Computed values

We ran r²SCAN+rVV10 shifted to the HSE06 gap on KCuThSe3 (Cmcm) and found that its refractive index in the long-wavelength limit is 2.44, its electronic part of the relative permittivity (εel) is 5.97, its refractive index at 589 nm is 2.62, its optical anisotropy Δn in the long-wavelength limit is 0.219, its optical anisotropy Δn (589 nm) is 0.289 and its direct optical absorption onset E_onset at 1 μm⁻¹ is 2.94 eV. When LaCu4Al (P-6m2) is calculated with r²SCAN, the volume is 16.3 Å³ per atom. When Ni3ZnGa3 (R-3m) is calculated with r²SCAN, the absorption cross section per particle volume (C_abs/V) for a small sphere immersed in water, 400 to 700 nm is 26 μm²/μm³ and the absorption cross section per particle volume (C_abs/V) for a small sphere immersed in water, 700 to 1350 nm is 6.3 μm²/μm³. When Co3CrSe4 (P-43m) is calculated with r²SCAN, the ΔEf is -0.34 eV atom⁻¹. We ran r²SCAN+U+rVV10 on Cr(SO4)2Br (C2/m) and found that its ħω_p is 1.17 eV, its square root of the mean-square Fermi velocity is 1.69 ×10⁵ m/s, its resistivity–mean free path product (ρλ) is 62.3 ×10⁻¹⁶ Ω m², its lowest Drude plasma frequency is 0.03 eV, its ħω_p (max) is 1.99 eV and its ρ0λ along the best axis is 21.4 ×10⁻¹⁶ Ω m². When Sr2Mo2O5N (Pmmm) is calculated with r²SCAN+U (remark: metallic, and in good metals electrons carry most of the heat), the B/G ratio is 1.96, the longitudinal wave speed cL is 7.23 km/s, the sound velocity vT (shear mode) is 3.99 km/s, the Debye sound velocity vD is 4.44 km/s, the θD is 566 K and the minimal lattice thermal conductivity (k_min) is 1.5 W/(m·K). When ordered Hf0.5Zr0.5Ni5 (Pmmm) is calculated with r²SCAN, the DOS at EF with SOC is 0.79 per eV per atom and the E_coh (SOC) is 5.04 eV atom⁻¹. When Mg2Ag4In3 (R-3m) is calculated with r²SCAN, the mean Bader effective charge QB of Mg is 1.56 e, the mean Bader effective charge QB of Ag is -0.86 e and the mean Bader effective charge QB of In is 0.10 e.